Calculated properties

formula; symmetry; system; theory; remark; vertical emission energy for radiative electron capture at charge state +2 [eV]
monoclinic HfO2; P21/c; Ru on Hf's site, net spin 2 μB at charge +2 and 3 μB at charge +1; HISS; "a lower electronic state was found; such values missed their lab check"; 4.38